Relaxed structures from a DFT study of these cases:
- Ti on Si's site with added H near the interface of HfO2/SiO2 on Si0.75Ge0.25(001) strained to Si
- Ti on Si's site near the interface of HfO2/SiO2 on Si0.75Ge0.25(001) strained to Si

They can include metastable forms and reference structures, such as a clean host or a free molecule. Learned potentials proposed many of the starting structures, and made any amorphous part.

A periodic cell (Ge22H4Hf33O130Si99Ti, charge -3, net moment 1 μB), relaxed in r2SCAN:
289
Lattice="10.8885 0 0 0 10.8885 0 1.0626 -0.3853 38.1647" pbc="T T T"
O 2.839 2.777 0.048
O 8.311 8.138 0.096
Si 4.043 3.877 0.22
Si 9.47 9.281 0.199
Si 1.596 1.759 0.333
Si 1.998 7.074 0.299
Si 4.074 9.396 0.287
Si 7.201 6.992 0.407
Si 7.503 1.809 0.489
Si 9.143 3.573 0.49
Ge 2.829 0.065 1.54
Si 0.241 8.151 1.491
Si 8.517 0.06 1.63
Si 5.673 2.784 1.583
Si 3.069 5.518 1.634
Ge 5.591 8.192 1.638
Ge 8.3 5.396 1.73
Ge 0.07 2.763 1.768
Si 4.305 1.391 2.924
Ge 1.564 4.219 3.001
Si 9.812 6.797 2.955
Si 1.518 9.526 2.966
Ge 7.029 9.623 2.975
Si 6.905 4.086 3.119
Si 4.337 6.81 3.11
Si 9.77 1.294 3.173
Ge 8.415 8.164 4.347
Si 5.619 0.062 4.362
Ge 2.949 2.742 4.351
Si 8.339 2.713 4.404
Si 0.203 5.519 4.43
Si 2.911 8.204 4.359
Si 0.263 -0.044 4.462
Si 5.649 5.467 4.498
Si 4.286 9.566 5.74
Si 1.599 1.371 5.786
Si 6.987 1.372 5.758
Si 4.264 4.112 5.792
Si 9.724 4.098 5.752
Si 7.043 6.82 5.798
Si 1.569 6.861 5.758
Si 9.754 9.521 5.78
Ge 8.372 0.002 7.147
Si 0.205 2.736 7.108
Ge 5.621 2.721 7.146
Si 5.658 8.198 7.101
Si 2.971 0.048 7.157
Ge 2.908 5.49 7.17
Si 8.415 5.477 7.159
Ge 11.078 8.152 7.184
Si 9.785 1.378 8.513
Si 1.505 4.099 8.519
Ge 7.012 4.128 8.536
Si 4.33 6.869 8.514
Si 7.009 9.489 8.526
Si 4.299 1.366 8.58
Si 9.727 6.796 8.608
Ge 1.583 9.574 8.559
Si 2.926 2.807 9.848
Si 5.713 -0.015 9.878
Si 11.067 0.015 9.939
Ge 8.387 2.686 9.919
Si 5.63 5.513 9.891
Si 11.091 5.443 9.964
Ge 2.977 8.184 9.982
Si 8.365 8.178 9.957
Si 1.605 1.401 11.165
Si 4.274 4.166 11.221
Si 7.023 1.288 11.294
Si 9.7 4.096 11.302
Si 6.991 6.806 11.301
Si 4.401 9.58 11.308
Si 1.555 6.815 11.355
Si 9.708 9.544 11.377
Ge 3.053 0.162 12.585
Ge 11.075 2.65 12.56
Ge 8.321 5.437 12.738
Si 3.004 5.514 12.665
Si 11.105 8.193 12.722
Si 8.322 -0.003 12.781
Ti 5.651 2.737 12.762
Ge 5.692 8.175 12.76
Ge 1.631 4.037 13.88
Si 1.685 9.618 13.901
Si 9.755 1.319 14.072
Si 9.755 6.814 14.105
Si 4.255 6.852 14.184
Si 4.343 1.276 14.332
Ge 7.046 9.53 14.347
Si 7.041 4.124 14.35
Si 11.009 5.199 15.245
Si 0.525 0.174 15.328
Si 2.613 2.441 15.299
Si 8.806 3.01 15.389
Si 3.251 8.68 15.37
Si 5.899 5.804 15.516
Si 5.047 10.28 15.512
Si 8.272 7.864 15.638
O 1.424 1.444 15.843
O 9.994 4.053 15.905
O 6.997 6.918 16.012
H 0.9 5.856 16.322
O 3.029 3.311 16.62
O 8.281 2.185 16.718
O 11.195 10.206 16.731
O 5.122 5.445 16.922
O 2.455 8.576 16.852
H 5.332 10.574 16.949
O 8.961 8.098 17.131
Si 1.29 9.338 17.703
O 6.496 3.545 18.041
Si 7.881 2.712 18.184
Si 2.607 3.364 18.168
O 10.065 5.901 18.162
O 1.087 3.957 18.324
Si 5.331 4.641 18.289
Si 9.811 7.49 18.369
O 11.235 8.251 18.458
O 9.222 3.477 18.74
O 2.723 1.887 18.795
O 3.853 4.2 18.829
Si 10.514 4.49 18.84
O 2 10.25 18.85
O 7.431 1.499 19.136
O 5.975 5.539 19.483
Si 2.111 0.728 19.724
O 8.994 7.681 19.796
O 0.607 1.248 20.086
O 6.691 10.021 20.108
Si 7.566 0.491 20.375
O 10.725 4.774 20.413
O 9.169 0.21 20.498
Si 6.39 5.15 20.996
O 2.948 0.547 21.087
Si 10.384 0.994 21.198
O 7.83 4.506 21.303
Si 9.209 7.944 21.382
Hf 6.012 8.759 21.446
O 5.285 4.12 21.621
O 6.376 6.627 21.694
O 10.393 8.899 21.709
O 7.171 1.117 21.8
O 3.265 5.713 21.869
O 10.01 2.38 22.034
Hf 9.737 4.428 22.013
O 4.151 8.194 22.056
O 7.868 8.535 22.203
O 2.836 3.117 22.334
O 9.335 6.553 22.27
O 1.55 7.651 22.317
Si 3.894 4.316 22.389
O 10.947 0.222 22.51
Si 3.014 7.148 22.544
O 5.447 10.205 22.717
Hf 3.158 1.064 23.022
O 11.291 4.757 23.339
Hf 0.689 9.204 23.271
O 2.566 9.919 23.444
Hf 7.584 6.606 23.498
O 5.027 1.935 23.616
Hf 6.628 0.793 23.676
O 1.495 1.774 23.872
O 6.457 4.991 24.003
Hf 10.393 1.503 24.116
O 3.871 4.527 24.057
O 8.846 4.849 24.137
O 8.39 1.987 24.159
O 3.341 7.169 24.218
O 5.875 7.589 24.207
Hf 4.428 9.168 24.249
Hf 1.859 3.727 24.39
O 11.45 7.803 24.81
Hf 10.439 5.997 24.894
O 10.594 10.568 24.908
O 8.715 7.448 24.951
O 3.693 0.35 25.137
O 6.17 10.121 25.058
Hf 7.472 3.581 25.174
Hf 5.029 5.921 25.158
O 10.953 3.038 25.45
O 6.549 1.657 25.683
Hf 4.461 2.261 25.687
O 1.37 5.468 25.652
O 5.574 4.028 26.139
O 2.639 3.008 26.184
Hf 2.136 7.316 26.169
O 3.68 8.789 26.164
O 6.67 6.296 26.498
O 3.749 6.037 26.689
O 8.536 9.786 26.686
O 9.773 6 26.774
Hf 6.726 -0.212 26.905
Hf 8.264 7.608 26.928
Hf 10.469 10.391 26.948
O 1.398 0.758 27.01
O 1.244 9.111 27.02
Hf 3.005 10.514 27.011
O 7.969 3.762 27.066
O 9.872 1.426 27.22
Hf 0.891 2.703 27.341
O 4.655 0.889 27.467
O 6.441 8.829 27.715
Hf 6.469 4.923 28.045
O 1.918 6.912 28.237
O 9.946 7.976 28.156
O 7.21 1.142 28.359
O 10.332 3.91 28.379
Hf 8.823 2.493 28.523
O 2.146 3.843 28.532
O 4.836 3.724 28.663
Hf 3.353 5.476 28.663
O 7.996 6.18 28.706
Hf 9.923 5.862 28.884
O 5.198 6.409 29.018
O 2.743 9.731 28.987
O 10.588 10.333 29.048
Hf 0.817 8.52 29.117
Hf 5.522 1.894 29.309
O 0.894 1.867 29.518
Hf 5.726 8.345 29.534
O 7.247 3.479 29.551
O 5.354 10.495 29.814
O 3.672 1.511 30.04
O 11.024 6.955 30.263
O 9.238 1.886 30.428
Hf 2.322 2.986 30.364
O 7.348 8.226 30.512
O 2.893 5.14 30.565
Hf 10.864 0.497 30.735
Hf 3.545 10.362 30.655
O 9.492 4.668 30.905
O 4.353 8.475 31.04
O 0.929 9.367 31.038
O 5.805 2.502 31.377
Hf 7.88 3.243 31.527
O 1.912 0.862 31.765
O 1.017 3.7 31.812
Si 10.533 4.508 32.118
Si 7.678 8.416 32.079
O 3.464 3.381 32.237
O 7.036 4.931 32.219
O 9.141 7.863 32.346
Hf 11.136 7.877 32.28
O 9.842 0.09 32.428
O 2.353 7.217 32.423
O 7.42 9.96 32.464
Hf 2.473 5.188 32.616
Si 4.801 2.601 32.661
O 7.769 1.712 32.777
O 11.193 5.822 32.776
O 6.472 7.595 32.897
O 3.18 9.84 32.861
O 4.233 1.119 33.041
Si 8.369 0.253 33.07
Si 2.721 0.478 33.145
O 4.696 5.951 33.097
Hf 4.02 7.957 33.104
O 9.73 3.587 33.222
Si 6.345 5.943 33.236
O 5.418 3.317 33.992
O 11.165 8.727 34.076
O 1.898 0.782 34.464
O 2.417 5.195 34.579
O 7.163 5.844 34.645
O 8.23 0.067 34.692
Si 9.953 3.435 34.881
O 3.389 7.612 34.966
O 11.484 2.885 35.206
O 8.761 2.503 35.411
O 9.61 4.915 35.419
O 9.233 7.47 35.377
O 3.462 2.547 35.465
Si 5.09 2.802 35.525
Si 10.732 8.142 35.51
Si 1.933 1.963 35.587
Si 8.462 6.064 35.613
Si 2.416 6.449 35.599
Si 7.779 1.236 35.715
O 6.167 1.565 35.658
O 11.792 6.973 35.858
O 5.427 3.802 36.765
O 10.798 9.214 36.756
O 1.846 1.27 37.043
O 2.824 5.877 37.063
O 7.844 5.992 37.108
O 8.112 0.76 37.208
H 5.789 9.58 37.24
H 10.701 3.626 37.334
O 4.027 7.912 37.957

A periodic cell (Ge22H4Hf33O130Si99Ti, charge -3, net moment 1 μB), relaxed in r2SCAN:
289
Lattice="10.8885 0 0 0 10.8885 0 1.0626 -0.3853 38.1647" pbc="T T T"
O 2.837 2.774 0.055
O 8.306 8.134 0.104
Si 4.043 3.872 0.221
Si 9.47 9.273 0.201
Si 1.595 1.754 0.334
Si 1.997 7.064 0.296
Si 4.071 9.39 0.281
Si 7.201 6.984 0.408
Si 7.502 1.801 0.486
Si 9.141 3.569 0.486
Ge 2.828 0.059 1.538
Si 0.24 8.141 1.49
Si 8.514 0.054 1.631
Si 5.672 2.776 1.583
Si 3.067 5.512 1.636
Ge 5.587 8.186 1.633
Ge 8.3 5.39 1.731
Ge 0.067 2.758 1.767
Si 4.301 1.387 2.923
Ge 1.559 4.215 2.999
Si 9.809 6.793 2.955
Si 1.515 9.521 2.962
Ge 7.023 9.619 2.972
Si 6.902 4.081 3.117
Si 4.333 6.807 3.108
Si 9.765 1.291 3.171
Ge 2.942 2.738 4.349
Ge 8.408 8.161 4.345
Si 5.614 0.058 4.36
Si 8.334 2.71 4.406
Si 0.199 5.514 4.429
Si 2.906 8.201 4.358
Si 5.645 5.462 4.496
Si 0.258 10.84 4.459
Si 4.28 9.564 5.738
Si 1.592 1.368 5.782
Si 6.98 1.369 5.756
Si 4.257 4.109 5.788
Si 9.718 4.096 5.751
Si 7.036 6.817 5.795
Si 1.564 6.859 5.756
Si 9.747 9.52 5.776
Ge 8.366 0.001 7.144
Si 0.198 2.733 7.105
Ge 5.612 2.719 7.141
Si 5.651 8.195 7.098
Si 2.964 0.046 7.153
Ge 2.902 5.489 7.167
Si 8.407 5.475 7.156
Ge 11.071 8.15 7.179
Si 9.775 1.379 8.51
Si 1.497 4.098 8.512
Ge 7.001 4.128 8.531
Si 4.322 6.868 8.513
Si 7.001 9.488 8.518
Si 4.289 1.365 8.575
Si 9.718 6.797 8.602
Ge 1.572 9.574 8.553
Si 2.917 2.809 9.841
Si 5.705 -0.016 9.867
Si 11.056 0.015 9.934
Ge 8.373 2.688 9.914
Si 5.619 5.51 9.888
Si 8.356 8.179 9.949
Si 11.082 5.444 9.954
Ge 2.965 8.185 9.976
Si 1.594 1.405 11.155
Si 4.267 4.159 11.218
Si 7.004 1.292 11.286
Si 9.687 4.103 11.29
Si 1.541 6.816 11.347
Si 6.982 6.809 11.293
Si 4.393 9.582 11.296
Si 9.694 9.547 11.371
Ge 11.056 2.653 12.543
Ge 3.05 0.172 12.569
Si 2.989 5.511 12.649
Ge 8.318 5.449 12.73
Ge 5.681 8.176 12.747
Si 11.091 8.196 12.71
Si 8.303 0 12.769
Ti 5.634 2.731 12.761
Ge 1.607 4.042 13.863
Si 1.676 9.627 13.87
Si 9.733 1.328 14.055
Si 9.743 6.829 14.106
Si 4.243 6.847 14.163
Si 4.324 1.278 14.334
Si 7.033 4.131 14.327
Ge 7.026 9.535 14.337
Si 10.991 5.204 15.237
Si 0.507 0.18 15.291
Si 2.585 2.446 15.282
Si 3.231 8.671 15.337
Si 8.787 3.018 15.38
Si 5.888 5.803 15.494
Si 5.021 10.274 15.503
Si 8.249 7.875 15.635
O 1.403 1.443 15.837
O 9.976 4.059 15.9
O 6.977 6.922 16.002
H 0.881 5.856 16.319
O 2.992 3.343 16.589
O 8.252 2.2 16.71
O 11.156 10.186 16.675
O 2.416 8.544 16.807
O 5.114 5.426 16.897
H 5.305 10.557 16.944
O 8.918 8.119 17.138
Si 1.256 9.323 17.643
Si 2.575 3.397 18.136
O 6.467 3.53 18.072
Si 7.866 2.717 18.183
O 10.019 5.926 18.168
O 1.06 3.994 18.308
Si 5.31 4.645 18.277
Si 9.776 7.516 18.372
O 11.208 8.263 18.439
O 2.676 1.912 18.746
O 9.204 3.492 18.727
O 3.825 4.213 18.81
Si 10.485 4.514 18.829
O 1.978 10.259 18.762
O 7.464 1.493 19.142
O 5.944 5.564 19.46
Si 2.057 0.732 19.629
O 8.989 7.736 19.812
O 11.441 1.229 20.017
O 6.659 10.052 20.139
Si 7.535 0.52 20.413
O 10.699 4.783 20.405
O 9.128 0.208 20.606
O 2.919 0.529 20.982
Si 6.364 5.164 20.97
Si 10.394 0.996 21.199
O 7.799 4.492 21.251
Si 9.169 7.966 21.408
Hf 5.977 8.776 21.462
O 5.258 4.127 21.587
O 6.365 6.629 21.685
O 7.086 1.18 21.809
O 3.218 5.721 21.824
O 10.328 8.927 21.809
O 10.03 2.384 22.036
Hf 9.682 4.431 21.985
O 4.128 8.191 21.991
O 9.288 6.548 22.248
O 7.825 8.544 22.226
O 2.815 3.113 22.281
Si 3.86 4.327 22.336
O 1.539 7.683 22.311
O 11.074 0.26 22.477
Si 3.002 7.159 22.52
O 5.371 10.244 22.722
Hf 3.131 1 22.88
O 11.255 4.782 23.293
Hf 0.696 9.217 23.3
O 2.598 9.942 23.448
Hf 7.554 6.607 23.508
Hf 6.571 0.812 23.692
O 4.86 1.898 23.675
O 1.603 1.779 23.889
O 3.825 4.537 24.001
O 6.436 4.971 23.981
Hf 10.433 1.512 24.107
O 8.831 4.84 24.114
O 8.41 1.96 24.165
O 3.341 7.166 24.183
O 5.856 7.585 24.206
Hf 1.813 3.805 24.313
Hf 4.435 9.176 24.307
O 11.446 7.819 24.828
Hf 10.406 6.017 24.875
O 8.726 7.436 24.93
O 10.654 10.585 24.891
O 6.267 10.1 25.015
Hf 5.01 5.894 25.146
Hf 7.474 3.575 25.172
O 3.78 0.265 25.267
O 10.987 3.029 25.403
O 6.521 1.674 25.647
O 1.364 5.458 25.583
Hf 4.487 2.215 25.816
O 2.67 3.021 26.045
O 5.555 3.994 26.112
Hf 2.119 7.285 26.186
O 3.671 8.688 26.162
O 6.699 6.247 26.457
O 3.727 5.983 26.669
O 8.596 9.756 26.693
O 9.816 5.966 26.755
Hf 8.314 7.613 26.938
Hf 10.502 10.384 26.95
Hf 6.655 10.6 26.934
O 1.513 0.747 27.063
O 7.978 3.733 27.057
O 1.29 9.098 27.055
Hf 3.108 10.417 27.102
O 9.949 1.425 27.196
Hf 0.948 2.661 27.312
O 4.633 1.126 27.537
O 6.655 8.685 27.747
Hf 6.516 4.944 28.047
O 1.908 6.858 28.236
O 9.994 7.923 28.165
O 7.235 1.132 28.321
O 10.38 3.876 28.359
Hf 8.854 2.455 28.51
O 2.239 3.756 28.486
O 4.893 3.78 28.692
Hf 3.39 5.443 28.662
O 8.046 6.139 28.709
Hf 9.977 5.826 28.879
O 5.206 6.429 28.989
O 10.605 10.312 29.04
Hf 0.831 8.496 29.144
O 2.757 9.69 29.082
Hf 5.573 1.924 29.312
O 0.907 1.848 29.536
O 7.289 3.455 29.547
Hf 5.756 8.355 29.504
O 5.404 10.499 29.765
O 3.732 1.516 30.088
O 11.048 6.919 30.281
O 9.246 1.851 30.418
Hf 2.339 2.954 30.365
O 2.865 5.108 30.545
O 7.345 8.183 30.534
Hf 10.878 0.468 30.742
Hf 3.624 10.372 30.692
O 9.528 4.635 30.9
O 4.426 8.495 31.074
O 0.871 9.345 31.064
O 5.837 2.518 31.392
Hf 7.908 3.23 31.529
O 1.933 0.835 31.766
O 1.04 3.667 31.83
Si 10.558 4.48 32.121
Si 7.679 8.395 32.093
O 3.484 3.376 32.239
O 7.068 4.927 32.22
Hf 11.132 7.848 32.294
O 9.859 0.093 32.446
O 2.375 7.203 32.41
O 9.141 7.837 32.367
O 7.436 9.947 32.459
Hf 2.489 5.174 32.614
Si 4.82 2.597 32.663
O 7.782 1.701 32.781
O 11.211 5.794 32.787
O 6.481 7.584 32.931
O 3.202 9.828 32.877
O 4.25 1.11 33.034
Si 8.381 0.242 33.072
O 4.711 5.929 33.089
Hf 4.041 7.94 33.104
Si 2.736 0.465 33.151
O 9.739 3.567 33.223
Si 6.36 5.925 33.24
O 5.429 3.311 34.001
O 11.175 8.709 34.086
O 1.91 0.773 34.467
O 2.426 5.18 34.578
O 8.227 0.051 34.695
O 7.169 5.816 34.655
Si 9.96 3.419 34.881
O 3.401 7.595 34.969
O 11.49 2.873 35.21
O 8.768 2.488 35.414
O 9.618 4.897 35.422
O 9.242 7.451 35.387
O 3.47 2.538 35.47
Si 5.097 2.795 35.529
Si 10.74 8.124 35.517
Si 1.941 1.954 35.588
Si 8.469 6.045 35.617
Si 2.426 6.434 35.597
Si 7.782 1.222 35.714
O 6.171 1.557 35.666
O 11.803 6.958 35.87
O 5.431 3.795 36.77
O 10.801 9.2 36.76
O 1.849 1.261 37.045
O 2.834 5.86 37.063
O 7.851 5.976 37.113
O 8.114 0.747 37.208
H 5.785 9.572 37.233
H 10.703 3.619 37.332
O 4.021 7.907 37.957

A periodic cell (Ge22H4Hf33O130Si99Ti, charge -2), relaxed in r2SCAN:
289
Lattice="10.8885 0 0 0 10.8885 0 1.0626 -0.3853 38.1647" pbc="T T T"
O 2.84 2.774 0.043
O 8.314 8.136 0.097
Si 4.045 3.874 0.211
Si 9.475 9.278 0.196
Si 1.597 1.756 0.324
Si 2 7.068 0.293
Si 4.073 9.394 0.271
Si 7.206 6.988 0.401
Si 7.501 1.806 0.477
Si 9.142 3.574 0.478
Ge 2.832 0.064 1.533
Si 0.246 8.148 1.491
Si 8.513 0.06 1.625
Si 5.678 2.783 1.584
Si 3.068 5.514 1.632
Ge 5.592 8.192 1.626
Ge 8.308 5.396 1.726
Ge 0.071 2.765 1.759
Si 4.306 1.39 2.92
Ge 1.561 4.22 2.994
Si 9.814 6.798 2.952
Si 1.522 9.529 2.96
Ge 7.026 9.624 2.966
Si 6.912 4.09 3.113
Si 4.336 6.813 3.1
Si 9.767 1.298 3.162
Ge 2.943 2.742 4.342
Ge 8.41 8.165 4.34
Si 5.621 0.062 4.356
Si 8.341 2.718 4.405
Si 0.204 5.518 4.427
Si 2.913 8.207 4.356
Si 0.263 -0.038 4.456
Si 5.655 5.472 4.492
Si 4.287 9.57 5.742
Si 1.598 1.373 5.785
Si 6.987 1.373 5.752
Si 4.264 4.115 5.778
Si 9.724 4.104 5.758
Si 7.044 6.824 5.802
Si 1.569 6.864 5.753
Si 9.752 9.526 5.772
Ge 8.372 0.007 7.141
Si 0.209 2.741 7.111
Ge 5.618 2.726 7.137
Si 5.66 8.205 7.109
Si 2.965 0.049 7.157
Ge 2.909 5.493 7.16
Si 8.411 5.483 7.163
Ge 11.076 8.157 7.179
Si 9.784 1.379 8.503
Si 1.509 4.109 8.509
Ge 7.005 4.133 8.53
Si 4.329 6.867 8.508
Si 7.009 9.506 8.523
Si 4.293 1.37 8.568
Si 9.725 6.804 8.604
Ge 1.578 9.577 8.556
Si 2.918 2.807 9.844
Si 5.703 -0.005 9.879
Si 11.062 0.018 9.936
Ge 8.385 2.692 9.913
Si 5.629 5.516 9.892
Si 11.092 5.447 9.96
Ge 2.974 8.185 9.979
Si 8.36 8.186 9.957
Si 1.596 1.407 11.163
Si 4.247 4.188 11.229
Si 7.049 1.272 11.307
Si 9.696 4.104 11.298
Si 6.986 6.815 11.303
Si 4.394 9.586 11.308
Si 1.556 6.813 11.354
Si 9.701 9.553 11.377
Ge 3.045 0.17 12.577
Ge 11.067 2.659 12.558
Ti 5.646 2.736 12.717
Ge 8.309 5.435 12.732
Si 2.989 5.521 12.697
Si 11.1 8.194 12.719
Si 8.325 -0.009 12.814
Ge 5.687 8.186 12.76
Ge 1.607 4.042 13.896
Si 1.68 9.625 13.898
Si 9.758 1.331 14.079
Si 9.742 6.821 14.106
Si 4.253 6.871 14.186
Si 4.35 1.3 14.306
Si 7.01 4.107 14.329
Ge 7.033 9.528 14.361
Si 0.526 0.179 15.326
Si 2.614 2.453 15.3
Si 10.982 5.207 15.255
Si 8.782 3.009 15.392
Si 3.245 8.697 15.373
Si 5.881 5.798 15.511
Si 5.04 10.305 15.513
Si 8.26 7.862 15.647
O 1.452 1.427 15.851
O 9.951 4.071 15.909
O 7.005 6.885 16.008
H 0.867 5.863 16.337
O 3.028 3.322 16.62
O 8.253 2.195 16.724
O 11.176 10.205 16.72
O 2.441 8.577 16.848
O 5.106 5.443 16.917
H 5.317 10.619 16.948
O 8.936 8.108 17.142
Si 1.271 9.338 17.691
O 6.484 3.559 18.063
Si 7.87 2.727 18.193
Si 2.593 3.385 18.163
O 10.037 5.918 18.179
O 1.073 3.98 18.313
Si 5.316 4.656 18.293
Si 9.79 7.508 18.381
O 11.219 8.26 18.458
O 9.217 3.486 18.74
O 2.699 1.908 18.793
O 3.837 4.215 18.834
Si 10.501 4.505 18.84
O 1.982 10.26 18.828
O 7.438 1.513 19.152
O 5.952 5.569 19.478
Si 2.074 0.739 19.691
O 8.986 7.721 19.812
O 0.566 1.25 20.056
O 6.663 10.062 20.145
Si 7.529 0.536 20.417
O 10.718 4.778 20.416
O 9.125 0.239 20.597
Si 6.372 5.173 20.987
O 2.92 0.547 21.055
Si 10.386 1.016 21.214
O 7.813 4.518 21.279
Si 9.181 7.973 21.401
Hf 5.986 8.784 21.464
O 5.269 4.138 21.613
O 6.363 6.643 21.697
O 7.085 1.191 21.817
O 3.236 5.737 21.842
O 10.347 8.939 21.766
Hf 9.705 4.45 22.001
O 4.134 8.212 22.046
O 10.026 2.403 22.057
O 7.837 8.553 22.224
O 2.832 3.124 22.336
O 9.31 6.569 22.267
O 1.535 7.68 22.318
Si 3.873 4.343 22.365
O 11.029 0.265 22.503
Si 2.999 7.169 22.538
O 5.401 10.245 22.734
Hf 3.14 1.019 22.964
O 11.274 4.797 23.322
Hf 0.68 9.221 23.292
Hf 7.562 6.621 23.506
O 2.571 9.936 23.453
Hf 6.583 0.826 23.699
O 4.915 1.942 23.725
O 1.569 1.796 23.905
O 3.828 4.571 24.026
O 6.447 4.991 23.991
Hf 10.418 1.524 24.118
O 8.839 4.854 24.13
O 8.398 1.976 24.168
O 3.329 7.188 24.212
O 5.862 7.598 24.217
Hf 1.829 3.806 24.345
Hf 4.424 9.182 24.29
O 11.445 7.817 24.826
Hf 10.413 6.022 24.897
O 10.618 10.586 24.899
O 8.712 7.448 24.954
O 6.196 10.128 25.062
O 3.7 0.325 25.205
Hf 7.478 3.59 25.175
Hf 5.02 5.911 25.154
O 10.976 3.057 25.424
O 1.36 5.469 25.634
O 6.564 1.66 25.707
Hf 4.509 2.19 25.847
O 2.684 3.006 26.083
O 5.568 4.005 26.114
Hf 2.135 7.307 26.177
O 3.697 8.754 26.194
O 6.681 6.266 26.486
O 3.738 6.013 26.677
O 8.574 9.769 26.689
O 9.776 5.989 26.773
Hf 6.765 -0.252 26.925
Hf 8.275 7.59 26.945
O 1.433 0.763 27.017
O 1.258 9.109 27.03
Hf 10.494 10.405 26.95
O 7.98 3.75 27.065
Hf 3.01 10.468 27.054
O 9.905 1.441 27.196
Hf 0.919 2.702 27.318
O 4.695 0.888 27.507
O 6.492 8.787 27.721
Hf 6.489 4.909 28.049
O 1.922 6.894 28.236
O 9.954 7.946 28.177
O 7.255 1.124 28.356
O 10.369 3.904 28.362
Hf 8.855 2.486 28.529
O 2.21 3.79 28.488
O 4.867 3.701 28.653
Hf 3.367 5.46 28.659
O 8.005 6.163 28.709
Hf 9.936 5.847 28.901
O 5.206 6.39 29.009
O 2.744 9.712 29.026
O 10.597 10.327 29.038
Hf 0.815 8.504 29.134
Hf 5.571 1.879 29.331
O 0.904 1.859 29.509
Hf 5.749 8.319 29.542
O 7.275 3.462 29.553
O 5.392 10.472 29.806
O 3.707 1.496 30.04
O 11.043 6.93 30.272
O 9.258 1.876 30.43
Hf 2.339 2.961 30.355
O 2.878 5.111 30.546
O 7.365 8.19 30.524
Hf 10.879 0.483 30.74
Hf 3.591 10.354 30.669
O 9.514 4.656 30.89
O 4.383 8.461 31.044
O 0.895 9.351 31.047
O 5.827 2.499 31.381
Hf 7.902 3.233 31.54
O 1.93 0.844 31.752
O 1.031 3.673 31.807
Si 10.551 4.489 32.107
Si 7.689 8.393 32.092
O 3.479 3.368 32.224
O 7.052 4.924 32.216
Hf 11.142 7.856 32.295
O 9.856 0.087 32.431
O 2.368 7.2 32.414
O 9.149 7.833 32.362
O 7.438 9.943 32.456
Hf 2.485 5.17 32.614
Si 4.814 2.59 32.658
O 7.776 1.695 32.773
O 11.21 5.798 32.775
O 6.477 7.582 32.909
O 3.193 9.825 32.852
O 4.246 1.103 33.025
Si 8.381 0.238 33.069
Si 2.731 0.464 33.139
O 4.704 5.932 33.089
Hf 4.031 7.938 33.11
O 9.729 3.572 33.204
Si 6.353 5.927 33.237
O 5.425 3.309 33.988
O 11.177 8.715 34.08
O 1.906 0.77 34.455
O 2.422 5.18 34.574
O 7.167 5.825 34.647
O 8.233 0.051 34.689
Si 9.955 3.421 34.868
O 3.393 7.595 34.964
O 11.485 2.872 35.189
O 8.761 2.492 35.396
O 9.616 4.902 35.403
O 9.239 7.458 35.376
O 3.466 2.537 35.452
Si 5.093 2.792 35.52
Si 10.737 8.13 35.513
Si 1.936 1.953 35.577
Si 8.469 6.051 35.609
Si 2.419 6.432 35.597
Si 7.779 1.224 35.706
O 6.168 1.554 35.65
O 11.796 6.958 35.859
O 5.43 3.795 36.757
O 10.804 9.205 36.753
O 1.847 1.266 37.035
O 2.829 5.862 37.06
O 7.857 5.978 37.106
O 8.112 0.754 37.199
H 5.785 9.576 37.222
H 10.697 3.617 37.318
O 4.026 7.907 37.948
